Simulation summary

- bare cubic TaN(100), distorted, surface Ta atom (bonded to 5 N, and to C of the adsorbate; 0.6 Å below the adsorbate-free surface's top heavy atom) beside reacted hexafluorobutadiene (split into C4F2 (on N and Ta) and 4 × F (on Ta)), coverage 0.65 per nm²: r²SCAN ΔSCF on r²SCAN+rVV10 geometries (remark: its lab check passed, but had no case like this; the thin slab distorts; the surface is metastable, as it has a lower form; the slab is probably too thin, so it may be 0.4 eV off; other products may be lower) ΔE<sub>B</sub>(Ta 4f7/2) relative to the substrate line -0.07 eV, initial-state component of the Ta 4f7/2 binding energy shift with respect to the substrate line -0.16 eV, final-state (screening) contribution to the Ta 4f7/2 binding energy shift from the substrate line 0.09 eV